DFT results

Calculations on HCOOH(a) → HCO(a) + OH(a) on fluorine-precovered molybdenum (110) at 7.1 F nm⁻² (simulation cell of 1.12 nm² in the surface plane) with harmonic transition-state theory on RPBE//rev-vdW-DF2 (remark: the barrier may be too high, as the path starts above the reactants' lowest state; the layer rearranges into a higher form than its reference, and a lower one may exist; any barrier to entering the layer is left out) yield a log10 of the reactive sticking coefficient at 300 °C, neglecting site blocking by the layer of -8.2.

Calculations on the reaction O2* → 2 O* on Ir(111) precovered with 1.9 (MeCp) per nm² (1.61 nm² cell) with harmonic transition-state theory on optB88-vdW//rev-vdW-DF2 (remark: the same calculation in rev-vdW-DF2 missed its lab check on clean surfaces' barriers; any barrier to entering the layer is left out) yield a log10 of the reactive sticking coefficient at 300 °C, neglecting site blocking by the layer of 0.0.

Calculations on C$_2$H$_2$(ads) → 2 CH(ads) on Rh(111) with 4.0 preadsorbed C atoms per nm² (simulation cell of 1.01 nm² in the surface plane) with harmonic transition-state theory on optB88-vdW//rev-vdW-DF2 (remark: the same calculation in rev-vdW-DF2 missed its lab check on clean surfaces' barriers; the barrier may be far too high, as the top wasn't joined to the reactant; any barrier to entering the layer is left out; no saddle, as the path falls straight to the products) yield a log10 of the reactive sticking coefficient at 300 °C, neglecting site blocking by the layer of 0.0.

Calculations on the reaction HCl* → Cl* + H* on Si-terminated CoSi2(111) precovered with 8.1 Cl per nm² (simulation cell of 1.12 nm² in the surface plane) with harmonic transition-state theory on optB88-vdW//rev-vdW-DF2 (remark: the same calculation in rev-vdW-DF2 missed its lab check on clean surfaces' barriers; the barrier may be too high, as the path starts above the reactants' lowest state; the surface itself rearranges) yield a log10 of the reactive sticking coefficient at 300 °C, neglecting site blocking by the layer of -17.2.

With harmonic transition-state theory on rev-vdW-DF2, we obtain for the cleavage of Al(CH$_3$)$_3$* into Al(CH$_3$)$_2$* and CH$_3$* on the aluminum-terminated (001) face of theta-CuAl$_2$ already bearing 4.1 adsorbed CH$_3$ per square nanometer (simulation cell of 1.46 nm² in the surface plane) (remark: this method missed its lab check on clean surfaces' barriers; the saddle has no imaginary mode on a rigid slab; the surface itself rearranges; may be too fast, as any rise to the separated fragments isn't counted) a log10 of the reactive sticking coefficient at 300 °C, neglecting site blocking by the layer of -0.9.

With harmonic transition-state theory on optB88-vdW//rev-vdW-DF2, we obtain for the surface reaction HCOOH(ads) → CHOH(ads) + O(ads) on Ru(0001) precovered with 1.3 ethylcyclopentadienyl groups per nm² (simulation cell of 1.59 nm² in the surface plane) (remark: the same calculation in rev-vdW-DF2 missed its lab check on clean surfaces' barriers; any barrier to entering the layer is left out) a log10 of the reactive sticking coefficient at 300 °C, neglecting site blocking by the layer of -3.0.

With harmonic transition-state theory on rev-vdW-DF2, we obtain for the reaction O2* → 2 O* on Ru/Si-terminated CsCl-type RuSi(110) precovered with 13.4 O per nm² (simulation cell of 0.97 nm² in the surface plane) (remark: this method missed its lab check on clean surfaces' barriers; the layer has a lower arrangement that the search missed; the surface itself rearranges; the layer rearranges into a higher form than its reference, and a lower one may exist; may include a further rebuilding of the surface; the path may rise further; any barrier to entering the layer is left out; only an estimate, as no saddle converged) a log10 of the reactive sticking coefficient at 300 °C, neglecting site blocking by the layer of 0.0.

With harmonic transition-state theory on optB88-vdW//rev-vdW-DF2, we obtain for the reaction Ti(CH3)2Cp2* → Ti(CH3)Cp2* + CH3* on Si-terminated C54-TiSi2(111) precovered with 8.8 Si per nm² (1.82 nm² cell) (remark: the same calculation in rev-vdW-DF2 missed its lab check on clean surfaces' barriers; the search may have missed a lower arrangement of the layer; may be too fast, as any rise to the separated fragments isn't counted) a log10 of the probability of reaction per surface impingement from the gas at 300 °C of 0.0.